Calculated properties

crystal	system	theory	remark	result
(0001) face of beta-Si$_3$N$_4$ bearing 6.0 NH$_2$ and 6.0 NH species per square nanometre	O atom (in C12H27HfO3; bonded to C and Hf; accepting an H bond from N; one of 3 alike) of the adsorbed product of the step N-H* + Hf(OtBu)4 → N-Hf(OtBu)3* + tBuOH, surface concentration Γ = 0.67 nm⁻²	PBEsol ΔSCF on r2SCAN+rVV10 geometries	not checked against measurements; the product may have lower forms	core-level O 1s binding-energy shift (relative to O bonded to C and Hf in gaseous Hf(OtBu)4) -1.32 eV
densified amorphous SiO$_2$ network	one CO molecule, at one cell's bottleneck, in a ring of 7 Si and 7 O atoms, centred 1.92 Å from the nearest atom of the undisturbed glass, closest contact O to O 2.35 Å, at the transition state	r2SCAN+rVV10	the glass is a bond-switching model	q$_{Bader}$(molecule) -0.04 e; bond length r of the molecule 1.137 Å; maximum host-atom displacement 0.49 Å; E$_{strain}$ (glass) 1.08 eV
a-InGaZnO$_4$	O atom (bonded to 1 In, 2 Ga and 1 Zn; 3.29 Å from the defect) at an O vacancy holding one H (charge -1; as H on metal; the missing O was bonded to 1 In, 1 Ga and 1 Zn; nearest metals Ga at 1.8 Å, Zn at 2.1 Å, In at 2.6 Å, Zn at 2.7 Å and Zn at 3.3 Å)	LAK on r2SCAN geometries	such values missed their lab check; a learned potential made the glass; it may ionize in a larger cell; metals trap two of the electrons, and in HSE06 such forms are almost never as stable as charge +1; includes a lasting rearrangement of the glass	NQCC C_Q for ¹⁷O -2.44 MHz
(Mg, Hf)-codoped w-Al$_{0.67}$Sc$_{0.33}$N with Mg on 4.17% and Hf on 4.17% of cation sites	0 GPa, Al$_{28}$Sc$_{16}$Hf$_2$Mg$_2$N$_{48}$ quasirandom supercell, single configuration	r2SCAN+rVV10	-	Bader charge of Al (average) 2.49 e; Bader charge of Sc (average) 1.88 e; Bader charge of Hf (average) 2.32 e; Bader charge of Mg (average) 1.69 e; Bader charge of N (average) -2.25 e